First-principles data

Calculations on Al2 Hf1 Zn1 (space group I4/mmm) (cell parameters taken from TaZnAl₂) with PBEsol yield a resistivity times mean free path, ρλ (in the basal plane) of 9.604 10⁻¹⁶ Ω m² and a resistivity times mean free path, ρλ (along c) of 9.061 10⁻¹⁶ Ω m². Calculations on Nb2 Rh3 Ta1 (space group P4/mmm) with SevenNet-l3i5 (machine-learned potential) yield a shear modulus (Hill average) of 44.65 GPa, a Young's modulus (Hill average) of 125.9 GPa, an elastic constant C11 of 279.8 GPa, an elastic constant C12 of 194.0 GPa, an elastic constant C13 of 213.0 GPa and an elastic constant C33 of 282.9 GPa.